First-principles data

vdW-DF2 gives a two-dimensional (2D) nanosheet of monoclinic SbGaSe2Te (Cm) (2 layers) (remark: doubtful) a work function Φ of 4.64 eV. r2SCAN meta-GGA gives a (100)-oriented tetragonal germanium arsenide surface (I4mm) (9.3 Å film) a work function Φ of 5.01 eV. DFT (PBEsol) predicts that a (001)-oriented monoclinic CoCrSi2 surface (P21) (13.6 Å film) has a work function Φ of 4.02 eV. r2SCAN meta-GGA gives the (100) surface of FeB2 (Pnma) (11.9 Å film) a work function Φ of 5.22 eV.